DFT results

Compound	Space group	System	Method	Result
LiSn3	I4/mmm	(116) surface	r²SCAN+rVV10	specific surface energy 0.53 J/m²
Heusler Cu2ZrAl	Fm-3m	(100) surface	r²SCAN+rVV10	specific surface energy 2.23 J/m²
Zr2ON2	C2/m	palladium at the zirconium position (PdZr)	the study of a defect (r²SCAN, against HSE06's band edges)	E_f(defect) at EF = (EV + EC)/2 for the most favorable chemical potentials 4.73 eV; photon energy ħω_max at the maximum of the defect emission band 0.74 eV; classical carrier capture barrier ΔEb 0.14 eV
LiSc2Re	Fm-3m	-	r2SCAN	atomic volume 17.7 A^3/atom
InGa15N16	P3m1	(10-10) face, against: water	DD-RSH-CAM, with the vacuum from r²SCAN	IP (DD-RSH-CAM) 6.53 eV; depth of the DD-RSH-CAM conduction band minimum below the vacuum level 3.14 eV
Sc2Au	Pnma	(102) face	LDA	specific surface energy 1.60 J/m²